Calculated properties

Task: estimate the r2SCAN and HSE06 result for melilite-type CuO7Si2Sr2.
Answer: largest longitudinal e 0.08 C/m², largest longitudinal d 1.6 pC/N, largest shear d 6.0 pC/N, size of hydrostatic d 0.0 pC/N, largest longitudinal g 20.0 mV m/N and largest thickness coupling k2 0.0 %

Task: estimate the r2SCAN+rVV10 and r2SCAN result for C6H15BrN3NaO3 (space group No. 159).
Answer: largest longitudinal e 0.02 C/m², largest longitudinal d 1.3 pC/N, largest shear d 3.3 pC/N, size of hydrostatic d 0.2 pC/N, largest longitudinal g 36.0 mV m/N and largest thickness coupling k2 0.0 %